Q: What does r²SCAN give for Co substituting for Al at the coincidence θ-CuAl2–TaN interface (Al-terminated CuAl2(001), Ta-terminated WC-type TaN(0001)) (one solute per 1.08 nm² of interface, lattice-matched at 3:15 surface cells with a 15° twist, mismatch strain of 0.1% and -3.7% taken up by TaN) (remark: not checked against measurements; an idealized interface, with no sites tried inside the TaN; a lower, rearranged form isn't counted; the host has moments that may be an artifact; the conductor would break within itself first; the fracture surfaces are metastable)?
A: The free-surface segregation energy from a substitutional site in bulk CuAl2 (negative if bound), solute on the CuAl2 fracture surface is -1.96 eV.